We ran DFT-PBEsol on GeSi2O6 [C222, no. 21] and found that its calculated minimum vertical band gap is 4.756 eV.